Task: estimate the BEEF-vdW result for Li replacing Ag in cubic LaYAgZn in F-43m (on 1 of 8 sublattice sites).
Answer: density of electronic states g(E) within roughly 0.4 eV on either side of the Fermi level 1.067 states/eV per atom

Q: What does DFT (PBEsol) give for the (0001) surface of α-Ga2O3 in R-3c (9.0 Å film)?
A: The calculated smallest valence-to-conduction band gap at the same k-point is 2.928 eV.
In experiments on bulk Ga2O3 (corundum, R-3c), the smallest direct gap is 5.32 eV.

Task: estimate the PET-OMAD-S (machine-learned potential) result for orthorhombic NaCa<sub>3</sub>Bi<sub>2</sub>H(100) in Immm (11.5 Å thick film).
Answer: surface energy σ 0.77 J m⁻²

Task: estimate the PBEsol+D3(BJ) result for rhombohedral CsRbHCl(11-20) in R3m (6.8 Å thick film).
Answer: surface energy σ 0.38 J m⁻²